When PtCd2Li3O6 (C2/m) is calculated with r²SCAN, the plasma frequency is 1.40 eV, the root-mean-square Fermi velocity is 1.53 ×10⁵ m/s, the figure of merit ρ0λ is 42.0 ×10⁻¹⁶ Ω m², the minimum plasma energy ħω_p is 1.03 eV, the ωp,max is 1.66 eV and the product of resistivity and electron mean free path along the most favourable axis is 31.0 ×10⁻¹⁶ Ω m².
When Ti2Mn2RuIrSi2 (P-4m2) is calculated with r²SCAN, the plasma frequency is 2.50 eV, the root-mean-square Fermi velocity is 2.67 ×10⁵ m/s, the figure of merit ρ0λ is 22.0 ×10⁻¹⁶ Ω m², the minimum plasma energy ħω_p is 2.45 eV, the ωp,max is 2.61 eV and the product of resistivity and electron mean free path along the most favourable axis is 19.8 ×10⁻¹⁶ Ω m².
We ran r²SCAN on ordered Sr0.75Ca0.25Si2 (R32) and found that its plasma frequency is 0.86 eV, its root-mean-square Fermi velocity is 2.14 ×10⁵ m/s, its figure of merit ρ0λ is 163 ×10⁻¹⁶ Ω m², its minimum plasma energy ħω_p is 0.83 eV, its ωp,max is 0.92 eV and its product of resistivity and electron mean free path along the most favourable axis is 138 ×10⁻¹⁶ Ω m².
When Ca5La (P-62m) is calculated with r²SCAN, the plasma frequency is 1.44 eV, the root-mean-square Fermi velocity is 2.20 ×10⁵ m/s, the figure of merit ρ0λ is 57.2 ×10⁻¹⁶ Ω m², the minimum plasma energy ħω_p is 1.19 eV, the ωp,max is 1.84 eV and the product of resistivity and electron mean free path along the most favourable axis is 37.9 ×10⁻¹⁶ Ω m².